| Formula | Symmetry | Functional | Conduction-band effective mass [m₀] |
|---|---|---|---|
| Zr₃Si₃N₈ | R-3m, no. 166 | GLLB-SC | 0.58 |
| Ba₆ZrSe₆S₂ | I4/mmm, no. 139 | GGA-PBEsol | 0.57 |
| BaPdO₃ | P6₃mc, no. 186 | r²SCAN | 1.47 |
| RbPbIrH₆ | P3m1, no. 156 | rMGGAC | 0.82 |
| BiInO₂S | P4mm, no. 99 | HSE | 0.34 |
| Na₂CdZn₃AlGaS₈ | P1, no. 1 | r²SCAN | 0.24 |
| SnGe₂SiSe₈ | P-4, no. 81 | GGA-PBEsol | 0.78 |
| AcAgOSe | P4/nmm, no. 129 | HLE17 | 0.28 |
| InGaAl₄N₆ | P3m1, no. 156 | HLE17 | 0.35 |
| Cs₂SeI₄ | I4/mmm, no. 139 | GGA-PBEsol | 0.51 |
| Ag2GaAlO4 | P-3m1 | GGA-PBEsol | 0.40 |
| SrSi₄O₉ | C2, no. 5 | r²SCAN | 0.59 |
| Bi₂SnSe₅ | P1, no. 1 | optB88-vdW | 0.51 |
| RbKS₅ | Cm, no. 8 | EV93 | 1.01 |
| KBa₂O₆At | R-3, no. 148 | HISS | 0.74 |
| Mg₃SSe₂ | P3m1, no. 156 | HSE | 0.23 |